Simulation summary

When RbSnBr3 (R-3c) is calculated with LDA, the mean atomic volume is 35 Å³/atom. When CuGa3Sb2Te2 (P-4m2) is calculated with rev-vdW-DF2, the mean atomic volume is 29 Å³/atom.